At the GGA-PBEsol level, NaBiSTe (R3m) shows a Hill-averaged shear modulus G_H of 19.86 GPa, a VRH-averaged elastic modulus E of 50.09 GPa, a C11 of 73.22 GPa, a C12 of 23.22 GPa and a C13 of 21.26 GPa. According to PET-MAD-S 1.6 (machine-learned potential), PdP2 (Pa-3) has a Hill-averaged shear modulus G_H of 72.36 GPa, a VRH-averaged elastic modulus E of 186.2 GPa, a C11 of 283.6 GPa, a C12 of 76.46 GPa, a C44 of 56.72 GPa and an isotropic Poisson ratio (VRH) of 0.287. According to PET-MAD-S 1.6 (machine-learned potential), Sc2BiSe (Pmmn) has a Hill-averaged shear modulus G_H of 36.69 GPa, a VRH-averaged elastic modulus E of 92.87 GPa, an isotropic Poisson ratio (VRH) of 0.265, a polycrystalline P-wave velocity of 4.158 km/s, an isotropic aggregate V_S of 2.349 km/s and a θ_D from elastic constants of 271.2 K. According to PET-OMat-S (machine-learned potential), Sc4Pd2AgIn (R-3m) has a Hill-averaged shear modulus G_H of 25.05 GPa, a VRH-averaged elastic modulus E of 68.65 GPa, a C11 of 125.7 GPa, a C12 of 75.49 GPa, a C13 of 63.80 GPa and a C33 of 136.7 GPa. According to MACE-MPA-0 (machine-learned potential), Mg2TiPN4 (Fmm2) has a Hill-averaged shear modulus G_H of 62.78 GPa, a VRH-averaged elastic modulus E of 163.6 GPa, a highest Gamma-point phonon wavenumber of the calculated cell of 723.1 1/cm, an isotropic Poisson ratio (VRH) of 0.303, a polycrystalline P-wave velocity of 8.235 km/s and an isotropic aggregate V_S of 4.376 km/s. According to r²SCAN, CaInAsSe (R3m) has a Hill-averaged shear modulus G_H of 6.75 GPa, a VRH-averaged elastic modulus E of 19.23 GPa, a C11 of 66.19 GPa, a C12 of 31.72 GPa and a C13 of 28.59 GPa. At the SevenNet-l3i5 (machine-learned potential) level, Zr5Se4 (I4/m) shows a Hill-averaged shear modulus G_H of 31.97 GPa, a VRH-averaged elastic modulus E of 83.05 GPa, a C11 of 92.67 GPa, a C12 of 55.38 GPa, a C13 of 47.51 GPa and a C33 of 139.5 GPa. According to PET-OMat-S (machine-learned potential), SrEu3Mg4 (P4/mmm) has a Hill-averaged shear modulus G_H of 14.20 GPa, a VRH-averaged elastic modulus E of 34.79 GPa, a C11 of 48.12 GPa, a C12 of -1.56 GPa, a C13 of 16.77 GPa and a C33 of 29.22 GPa. According to PET-OMat-S (machine-learned potential), NbMoSi (Pnma) has a Hill-averaged shear modulus G_H of 107.2 GPa, a VRH-averaged elastic modulus E of 274.0 GPa, an isotropic Poisson ratio (VRH) of 0.278, a polycrystalline P-wave velocity of 6.751 km/s, an isotropic aggregate V_S of 3.742 km/s and a θ_D from elastic constants of 495.7 K. At the PET-MAD-S 1.6 (machine-learned potential) level, Cd5Se4Te (R3m) shows a Hill-averaged shear modulus G_H of 15.04 GPa, a VRH-averaged elastic modulus E of 40.59 GPa, a C11 of 68.88 GPa, a C12 of 34.03 GPa, a C13 of 31.05 GPa and a C33 of 73.55 GPa. According to MACE-MPA-0 (machine-learned potential), V2Ag5 (I4/mmm) (remark: doubtful: it relaxed to a cell whose proportions differ from the given one's by over 8%) has a Hill-averaged shear modulus G_H of 20.19 GPa, a VRH-averaged elastic modulus E of 56.27 GPa, a C11 of 136.3 GPa, a C12 of 45.39 GPa, a C13 of 82.86 GPa and a C33 of 98.91 GPa. At the MACE-MPA-0 (machine-learned potential) level, Fe6AlSnC2 (Fm-3m) shows a Hill-averaged shear modulus G_H of 109.4 GPa, a VRH-averaged elastic modulus E of 277.9 GPa, a C11 of 374.3 GPa, a C12 of 114.8 GPa, a C44 of 97.62 GPa and an isotropic Poisson ratio (VRH) of 0.270. According to PET-OMat-S (machine-learned potential), RuPd3Ir2Si3 (Amm2) has a Hill-averaged shear modulus G_H of 48.23 GPa, a VRH-averaged elastic modulus E of 134.3 GPa, an isotropic Poisson ratio (VRH) of 0.392, a polycrystalline P-wave velocity of 4.880 km/s, an isotropic aggregate V_S of 2.054 km/s and a θ_D from elastic constants of 284.6 K. According to PET-OMat-S (machine-learned potential), BaYCrNiO5 (P4mm) has a Hill-averaged shear modulus G_H of 62.30 GPa, a VRH-averaged elastic modulus E of 161.3 GPa, a C11 of 252.5 GPa, a C12 of 134.8 GPa, a C13 of 62.00 GPa and a C33 of 191.5 GPa. At the MACE-MPA-0 (machine-learned potential) level, Co2NiCu3 (P3m1) shows a Hill-averaged shear modulus G_H of 60.92 GPa, a VRH-averaged elastic modulus E of 162.0 GPa, a C11 of 262.9 GPa, a C12 of 147.8 GPa, a C13 of 80.92 GPa and a C33 of 284.7 GPa. At the MACE-MPA-0 (machine-learned potential) level, AgBi2Sb (Pmmm) shows a Hill-averaged shear modulus G_H of 13.92 GPa, a VRH-averaged elastic modulus E of 38.44 GPa and an isotropic Poisson ratio (VRH) of 0.381. At the SevenNet-l3i5 (machine-learned potential) level, SnHg3STe3 (P3m1) shows a Hill-averaged shear modulus G_H of 6.54 GPa, a VRH-averaged elastic modulus E of 18.17 GPa, a C11 of 43.99 GPa, a C12 of 31.77 GPa, a C13 of 21.75 GPa and a C33 of 26.85 GPa. At the MACE-MPA-0 (machine-learned potential) level, MgMo5S8 (F-43m) shows a Hill-averaged shear modulus G_H of 22.75 GPa, a VRH-averaged elastic modulus E of 64.56 GPa, a C11 of 153.6 GPa, a C12 of 121.6 GPa, a C44 of 28.82 GPa and an isotropic Poisson ratio (VRH) of 0.419. According to PET-OMat-S (machine-learned potential), TaNbWMo (P4222) has a Hill-averaged shear modulus G_H of 59.76 GPa, a VRH-averaged elastic modulus E of 164.7 GPa, a highest Gamma-point phonon wavenumber of the calculated cell of 237.1 1/cm, a total-energy difference E − E(ordered F-43m) of -0.383 meV/atom, an isotropic Poisson ratio (VRH) of 0.378 and a polycrystalline P-wave velocity of 4.747 km/s. Experimentally, TaNbWMo (Im-3m) has a Young's modulus of 220 GPa. According to PET-OMAD-S (machine-learned potential), ordered Ta0.5Nb0.5As (Cm) has a Hill-averaged shear modulus G_H of 58.74 GPa, a VRH-averaged elastic modulus E of 156.6 GPa, an isotropic Poisson ratio (VRH) of 0.333, a polycrystalline P-wave velocity of 4.823 km/s, an isotropic aggregate V_S of 2.414 km/s and a θ_D from elastic constants of 310.9 K. According to BLYP, CdHg3S4 (P-43m) (on the lattice of MgHg3S4) has a Hill-averaged shear modulus G_H of 14.76 GPa, a VRH-averaged elastic modulus E of 40.38 GPa, a C11 of 61.21 GPa, a C12 of 45.64 GPa, a C44 of 22.63 GPa and an isotropic Poisson ratio (VRH) of 0.368. According to MACE-MPA-0 (machine-learned potential), Ag2HgSiS3Se (Cm) has a Hill-averaged shear modulus G_H of 14.27 GPa, a VRH-averaged elastic modulus E of 38.90 GPa, an isotropic Poisson ratio (VRH) of 0.363, a polycrystalline P-wave velocity of 3.518 km/s, an isotropic aggregate V_S of 1.633 km/s and a θ_D from elastic constants of 189.8 K. At the rigid-ion Morse (force field) level, ZnSc2SnO6 (R3) shows a Hill-averaged shear modulus G_H of 85.54 GPa, a VRH-averaged elastic modulus E of 220.5 GPa, a C11 of 305.1 GPa, a C12 of 126.4 GPa, a C13 of 110.2 GPa and a C33 of 269.1 GPa. According to PET-MAD-S 1.6 (machine-learned potential), CrB-type YGe has a Hill-averaged shear modulus G_H of 52.90 GPa, a VRH-averaged elastic modulus E of 127.3 GPa, an isotropic Poisson ratio (VRH) of 0.203, a polycrystalline P-wave velocity of 4.919 km/s, an isotropic aggregate V_S of 3.003 km/s and a θ_D from elastic constants of 347.9 K. At the PET-MAD-S 1.6 (machine-learned potential) level, MgZr3O (Cmcm) shows a Hill-averaged shear modulus G_H of 60.99 GPa, a VRH-averaged elastic modulus E of 153.6 GPa, an isotropic Poisson ratio (VRH) of 0.259, a polycrystalline P-wave velocity of 5.766 km/s, an isotropic aggregate V_S of 3.288 km/s and a θ_D from elastic constants of 411.5 K. At the EAM (force field) level, Fe2Pt3Ni2 (R3m) shows a Hill-averaged shear modulus G_H of 52.61 GPa, a VRH-averaged elastic modulus E of 144.2 GPa, a C11 of 280.1 GPa, a C12 of 154.3 GPa, a C13 of 129.8 GPa and a C33 of 290.4 GPa. At the PET-MAD-S 1.6+D3(BJ) (machine-learned potential) level, ordered Mg0.25Zn0.75Te (P-43m) shows a Hill-averaged shear modulus G_H of 20.11 GPa, a VRH-averaged elastic modulus E of 52.58 GPa, a C11 of 62.30 GPa, a C12 of 37.11 GPa, a C44 of 27.52 GPa and an isotropic Poisson ratio (VRH) of 0.307. According to MACE-MPA-0 (machine-learned potential), ordered Mg0.625Cd0.375 (Cmmm) has a Hill-averaged shear modulus G_H of 12.70 GPa, a VRH-averaged elastic modulus E of 34.13 GPa, an isotropic Poisson ratio (VRH) of 0.344, a polycrystalline P-wave velocity of 3.504 km/s, an isotropic aggregate V_S of 1.710 km/s and a θ_D from elastic constants of 204.3 K. According to PET-OMAD-S (machine-learned potential), Zr3GeAs (Cmcm) has a Hill-averaged shear modulus G_H of 37.28 GPa, a VRH-averaged elastic modulus E of 101.0 GPa, an isotropic Poisson ratio (VRH) of 0.354, a polycrystalline P-wave velocity of 4.930 km/s, an isotropic aggregate V_S of 2.344 km/s and a θ_D from elastic constants of 286.3 K. According to PET-OMAD-S (machine-learned potential), AgZn5 (P4/mmm) has a Hill-averaged shear modulus G_H of 16.85 GPa, a VRH-averaged elastic modulus E of 47.88 GPa, an E − E(P-62m) of 38.54 meV/atom, an isotropic Poisson ratio (VRH) of 0.421, a polycrystalline P-wave velocity of 3.845 km/s and an isotropic aggregate V_S of 1.421 km/s. According to SevenNet-l3i5 (machine-learned potential), Cu2CdTiSeS3 (P1) has a Hill-averaged shear modulus G_H of 15.44 GPa, a VRH-averaged elastic modulus E of 42.56 GPa, an isotropic Poisson ratio (VRH) of 0.378, a polycrystalline P-wave velocity of 4.201 km/s, an isotropic aggregate V_S of 1.859 km/s and a θ_D from elastic constants of 224.7 K. According to SevenNet-l3i5 (machine-learned potential), CsRbK2Ca4Bi4 (I4mm) has a Hill-averaged shear modulus G_H of 4.54 GPa, a VRH-averaged elastic modulus E of 12.41 GPa, a C11 of 21.61 GPa, a C12 of 9.36 GPa, a C13 of 12.87 GPa and a C33 of 28.78 GPa.